| crystal | space group | case | method | remark | result |
|---|---|---|---|---|---|
| Na3TeO3F3 | R3, no. 146 | - | PBEsol | - | bulk elastic modulus 44 GPa |
| BaPb2F6 | Immm, no. 71 | pressure: 5 GPa | PBEsol | without LO-TO splitting | maximum zone-center phonon frequency (no LO-TO splitting) 337 cm⁻¹ |
| B6P2AsSb3 | P3m1, no. 156 | - | SevenNet-l3i5 (machine-learned potential) | - | lowest optical-branch frequency at the BZ center (negative for an imaginary mode) 60.59 cm⁻¹ |
| Ca2VO4 | Fd-3m, no. 227 | - | PET-OMat-S (machine-learned potential) | - | cell volume per atom 13.7 Å³/atom |
| CdSn2I6 | C2/m, no. 12 | - | rVV10 | without LO-TO splitting | maximum zone-center phonon frequency (no LO-TO splitting) 131 cm⁻¹ |
| CoIn4 | I4/mmm, no. 139 | - | HSE06 | - | calculated bandgap 0.00 eV |
| MgGa2SnO6 | R3, no. 146 | - | HSE06 | - | calculated bandgap 4.31 eV |
| TaMoIr10 | C2/m, no. 12 | - | SevenNet-0 (machine-learned potential) | without LO-TO splitting | maximum zone-center phonon frequency (no LO-TO splitting) 174 cm⁻¹ |